Calculated properties

transition-state theory on r2SCAN+rVV10 predicts that one triplet O2 molecule in amorphous phase of GeO2 (remark: not checked against measurements; a learned potential made the glass; the search can miss sites where the gas takes an electron or reacts; uncertain by an order of magnitude or more; a real film may be far more permeable; in some cells the barrier is only a lower bound for its path) has a dilute-gas permeability at 25 °C (log10 of the value in mol/(m s Pa), median of 5 cells) of -22.9, a dilute-gas permeability at 200 °C (log10 of the value in mol/(m s Pa), median of 5 cells) of -20.1 and a dilute-gas permeability at 400 °C (log10 of the value in mol/(m s Pa), median of 5 cells) of -18.6. transition-state theory on r2SCAN+rVV10 gives one triplet O2 molecule in amorphous phase of TiSi2O6 (at one cell's bottleneck, in a ring of 1 Ti, 7 Si and 8 O atoms, centred 1.69 Å from the nearest atom of the undisturbed glass, closest contact O to O 2.51 Å) (remark: not checked against measurements; a learned potential made the glass; the search can miss sites where the gas takes an electron or reacts; uncertain by an order of magnitude or more; a real film may be far more permeable) a log₁₀[P/(mol m⁻¹ s⁻¹ Pa⁻¹)] (that cell, dilute gas, 25 °C) of -26.3, a log₁₀[P/(mol m⁻¹ s⁻¹ Pa⁻¹)] (that cell, dilute gas, 200 °C) of -22.3, a log₁₀[P/(mol m⁻¹ s⁻¹ Pa⁻¹)] (that cell, dilute gas, 400 °C) of -20.2 and a log₁₀[P/(mol m⁻¹ s⁻¹ Pa⁻¹)] (that cell, dilute gas, 900 °C) of -18.0.